DFT-PBEsol run on CaCuSe₂ (P4/mmm) (remark: without LO-TO splitting) finished: ω_max(Γ) = 249 cm-1
GFN1-xTB (tight binding) run on In₄P₃Sb (Amm2) (remark: without LO-TO splitting) finished: ω_max(Γ) = 328 cm-1
DFT-PBEsol run on GeSnPCl (R3m) (remark: without LO-TO splitting) finished: ω_max(Γ) = 233 cm-1
SevenNet-l3i5 (machine-learned potential) run on NaBaZrTaO₆ (F4̄3m) (remark: without LO-TO splitting) finished: ω_max(Γ) = 844 cm-1